Task: estimate the DFT (PBEsol) result for the (11-20) surface of KLuO2 (R-3m) (10.1 Å film).
Answer: specific surface energy 1.19 J m-2